Simulation summary

| formula | symmetry | system | method | K0 [GPa] | experiment |
|---|---|---|---|---|---|
| CdGeO3 | R-3c | - | SevenNet-l3i5 (machine-learned potential) | 183 | - |
| LaB6 | Pm-3m, #221 | - | PET-OMat-S (machine-learned potential) | 172 | bulk modulus 170 GPa (single crystal, 200 K, ultrasonic) |
| NbMoGa6 | P4/mmm | on the lattice of NbMoAl6 | MACE-MPA-0 (machine-learned potential) | 165 | - |
| La2AsBi | P4/mmm, #123 | - | BLYP | 50 | - |
| HfAg8 | I4/mmm | - | DFT-r2SCAN | 107 | - |
| AlAsS4 | I-4, #82 | - | DFT-PBEsol | 20 | - |
| V2Fe2Co3 | R3m, #160 | - | SevenNet-0 (machine-learned potential) | 215 | - |
| BeCuGaTe3 | Cc, #9 | - | MACE-MPA-0+D3(BJ) (machine-learned potential) | 59 | - |